Computed values

Mg5CuHg3 in P-31m
functional: DFT-r2SCAN
volume: 19.4 A^3/atom

orthorhombic LiAgO2 in Pnma
functional: r2SCAN+rVV10
density ρ: 5.46 g cm⁻³
decomposition energy ΔE_d (compound minus competing phases): 81 meV per atom
energy of cohesion: 3.47 eV/atom

tetragonal TcPt8 in I4/mmm
functional: DFT-r2SCAN
density ρ: 20.12 g cm⁻³
decomposition energy ΔE_d (compound minus competing phases): 6 meV per atom
energy of cohesion: 5.82 eV/atom
D(E_F): 1.30 per eV per atom

monoclinic LiBH4 in Cc, wavelength: 1064
functional: crystal optics for second-harmonic generation (r2SCAN+rVV10's bands, shifted to HSE06's gap)
birefringence at a wavelength of 1064 nm: 0.016
minimum phase-matchable second-harmonic wavelength λ_SH: 548 nm